First-principles data

[r²SCAN] interstitial hydrogen in amorphous indium gallium oxide (In:Ga = 1:1), 180-atom cell, configuration 2, Fermi energy at the conduction band edge, ½H2 reference (remark: a learned potential made the glass; the activation energy is too high, to judge by measurements): lowest formation energy plus long-range migration barrier (charge +1) = 0.11 eV
[r²SCAN] In-Zn-O in the amorphous phase (In:Zn at. ratio 1:3), O atom (bonded to 1 In and 3 Zn; 3.41 Å from the defect) at interstitial H (charge -1; as a hydroxyl; nearest metals Zn at 2.2 Å, Zn at 2.4 Å, Zn at 2.4 Å, Zn at 2.4 Å and Zn at 2.4 Å) (remark: not checked against measurements; a learned potential made the glass; it may ionize in a larger cell; metals trap two of the electrons, and in HSE06 such forms are almost never as stable as charge +1; without the cell's charged background, about 0.2 eV higher per unit of positive charge; with the core hole its sign may differ): initial-state O 1s binding-energy shift (relative to its element's mean in the defect-free film) = 0.37 eV, initial-state O 1s binding-energy shift (relative to the same atom without the defect) = 0.20 eV
[PBE0-D3(BJ) on r2SCAN+rVV10 geometries] InGaZnO4 glass, reaction Zn-O + H2O → Zn-OH + H-O of one molecule with one Zn-O bond, attack on Zn with 4 O ligands, at one bond of length 1.97 Å selected for a low TS, leaving O attached to 2 Zn and 2 In at 84°, 113° and 166° relative to the bond (remark: not checked against measurements; a learned potential made the glass; other bonds change too; the search is unsure in glasses with a metal): energy of the molecule beside the bond before it reacts (relative to the free gas and the empty glass) = -0.29 eV
[PBE0-D3(BJ)] gaseous NbCl5(SMe2): dipole moment = 4.55 D, HOMO energy = -8.05 eV, calculated HOMO-LUMO gap = 4.26 eV, zero-point energy = 222.5 kJ/mol, standard entropy at 298 K = 515 J/(mol K), harmonic wavenumber of the strongest infrared band = 386 cm-1
[r2SCAN+rVV10] hydroxylated anatase TiO2(001) slab with 4.7 terminally bound OH per nm² of surface, C atom (in C8H25HfN4; bonded to 3 H and N; one of 8 alike) of reacted Hf(NMe2)4 (turned into C8H25HfN4 (with H from the slab, on O and Ti)), at a coverage of 0.78/nm² (remark: the real surface's full reconstruction is left out; other products may be lower): shortest bond length C-H = 1.09 Å, longest bond length C-H = 1.10 Å, bond length C-N = 1.45 Å, height above the adsorbate-free surface's top heavy atom = 1.5 Å
[transition-state theory on HSE06-D3(BJ)//r2SCAN+rVV10] a-SiO2 with a surface OH coverage of 4.1 per nm², reaction O-H* + Mo(PhEt)2 → O-Mo(PhEt)(PhEt·H)* (Mo(PhEt)2 = bis(ethylbenzene)molybdenum) at a full inhibitor layer of trimethoxy(propyl)silane (bound by Si(nPr)(OMe)3 + H* → SiC5H13O2* + CH4O; 2.8 per nm²), 1.45 nm² periodic slab, gas held at 10 Pa (remark: not checked against measurements; an unconfirmed saddle; one patch of a glass that a learned potential made; the product can fall back, so it assumes a further step that takes 1 s; the slab has a lower form; with estimated vibrations): log10 of the net rate per site in s⁻¹, ignoring competing reactions (150 °C) = -48.8, log10 of the net rate per site in s⁻¹, ignoring competing reactions (250 °C) = -42.4, log10 of the net rate per site in s⁻¹, ignoring competing reactions (350 °C) = -38.1
[scalar-relativistic r2SCAN] isolated system of one neutral fluorine atom and one neutral potassium atom, lowest-energy spin-unrestricted solution found: expectation value of S² (0.9 Å apart) = 0.00, expectation value of S² (1 Å apart) = 0.00, expectation value of S² (1.1 Å apart) = 0.00, expectation value of S² (1.2 Å apart) = 0.00, expectation value of S² (1.3 Å apart) = 0.00, expectation value of S² (1.4 Å apart) = 0.00
[RPBE//r2SCAN+rVV10] clean GaN(10-10), with one Al atom in the nearest like top site that isn't bonded to the site, reaction NH3(g) → NH2* + H* (dissociative adsorption; NH2 goes to the Ga atom and H to the N atom) at two bonded surface atoms (bare Ga and bare N), 1.32 nm² cell (remark: r2SCAN+rVV10 missed its lab check on barriers; a higher saddle may lie on the way): transition-state energy (relative to the separated reactants) = -0.23 eV, reverse barrier = 1.29 eV
[PBEsol ΔSCF on r2SCAN+rVV10 geometries] bare Mo(110), C atom (in CH3; bonded to 3 H, and to 3 Mo of the surface) of reacted HfCp2Me2 (split into C11H13Hf (on Mo) and CH3 (on Mo)), coverage 0.89 per nm² (remark: its lab check passed, but had no case like this; other products may be lower): core-level C 1s binding energy (from the Fermi level, calibrated to one measured line) = 284.39 eV
[LAK] F_O substitution in the TiN(001)/amorphous HfO2/TiN(001) sandwich containing 5.2 extra O per nm², 3-fold Hf-coordinated site in a-HfO2, 5.2 Å from the electrode's outermost plane at interface 1, 8.6×10¹³ cm⁻² (remark: one site in one model): number of Bader electrons that the electrode gains from the defect = 0.47, Bader charge of the F atom = -0.82 e
[ωB97M-V/SMD//B3LYP-D4] oxidation of the Ge–Si bond in the SiGe cluster model GeH(GeH3)(SiH3)-SiH3 by H2O2 in aqueous solution, 3 extra explicit H2O, [etchant] = 1 M, multistep oxidation pathway (remark: this method missed its lab check; no saddle was found, so a constrained structure stands in for it): Gibbs energy of the first transition state relative to the separated reactants (Si-O forms, Ge-Si breaks and 2 H transfers, 25 °C) = 112.5 kJ/mol
[ωB97X-D3(BJ)] gaseous Al(iPr)2⁺, singlet, cation of: diisopropylaluminium: zero-point energy = 5.096 eV
[r2SCAN-D4/SMD//B3LYP-D4] oxidation of the Si–Sn bond in the SiGeSn cluster model SiH3-SnH3 by H2O2 in aqueous solution, 3 extra explicit H2O, [etchant] = 1 M, multistep oxidation pathway (remark: this method missed its lab check): Gibbs energy of the reactant complex relative to the separated reactants (25 °C) = 31.0 kJ/mol, Gibbs energy of the first transition state relative to the separated reactants (Si-O forms, Si-Sn breaks and H transfer, 25 °C) = 88.0 kJ/mol, Gibbs energy of the intermediate relative to the separated reactants (with the bond broken and a new group on the center, 25 °C) = 61.0 kJ/mol, Gibbs energy of the second transition state relative to the separated reactants (Sn-O forms, O-O breaks and 2 H transfers, 25 °C) = 75.8 kJ/mol, Gibbs energy of the product complex relative to the separated reactants (25 °C) = -404.9 kJ/mol
[r2SCAN+rVV10] bare amorphous HfO2 surface, etch step *HfBr3 + HBr(g) → *HfBr3-Br + H (on 1 O) (HBr splitting its H-Br bond; once the site has reacted with 3 HBr), surface unit cell of 1.19 nm² (remark: not checked against measurements; a surface atom is also pulled from its site; one patch of a glass that a learned potential made; other bonds change too; the product isn't quite the equation's): reaction energy (from the separated reactants to the product) = -1.48 eV
[rev-vdW-DF2] CH3C(N)NCO adsorbed on Cu(111) (remark: this method missed its lab check): formation energy (against CH4(g), NH3(g), H2O(g) and H2(g)) = 5.23 eV
[r2SCAN + Boltzmann transport with a constant mean free path] monoclinic Ta2Se3 in No. 11, structure optimized with r2SCAN, axes chosen so that c > a > b (remark: not checked against measurements): transverse orbital magnetoresistance Δρ/ρ (averaged over three axes, with field times mean free path at 100 T nm) = 3.6 %, transverse orbital magnetoresistance Δρ/ρ (averaged over three axes, with field times mean free path at 1000 T nm) = 91 %, longitudinal orbital magnetoresistance Δρ/ρ (averaged over three axes, with field times mean free path at 100 T nm) = 2.0 %, longitudinal orbital magnetoresistance Δρ/ρ (averaged over three axes, with field times mean free path at 1000 T nm) = 35 %